{"formula": "pristine Cu2O (111) facet", "case": "surface Cu atom (bonded to O, and to Cl of the adsorbate; 0.8 Å below the adsorbate-free surface's top heavy atom; one of 2 alike) beside reacted Si2Cl6 (split into Cl4Si2 (on Cu and O) and 2 × Cl (on Cu)), coverage 0.81 per nm²", "xc": "r2SCAN ΔSCF on r2SCAN+rVV10 geometries", "remark": "its lab check passed, but had no case like this; another termination may be more stable; the surface is metastable, as it has a lower form; other products may be lower; less sure for a transition metal in a compound", "core-level Cu 2p3/2 binding-energy shift (relative to the substrate's own line) [eV]": 0.09, "initial-state part of the Cu 2p3/2 shift (relative to the substrate's own line) [eV]": -0.22, "final-state (screening) part of the Cu 2p3/2 shift (relative to the substrate's own line) [eV]": 0.31}